Calculated properties

compound, symmetry, method, formation energy [eV/atom]
hexagonal GaTi5, P-6m2, DFT (PBE), -0.1
SbSiTe3, R-3, vdW-DF3-opt2, -0.1
tetragonal RuMn3N, P-4m2, DFT (PBE), -0.1
W2Br3Cl3, Amm2, r2SCAN+U+rVV10, -0.8
rhombohedral YKTe2, R-3m, DFT (PBE), -1.4
monoclinic Sn3Sc2I8Br4, C2/m, r2SCAN+rVV10, -1.1
orthorhombic AuCsAs, Cmce, DFT (r2SCAN), -0.6
Rb2C2O4, Pbam, hybrid DFT (HSE06), -1.6
GdRhF6, R-3, DFT (PBE), -2.8
orthorhombic Au2Cr, Pnma, DFT (r2SCAN), -0.1
hexagonal YKS2, P6_3mc, hybrid DFT (HSE06), -2.1
rhombohedral VBrF, R-3m, r2SCAN+rVV10, -2.0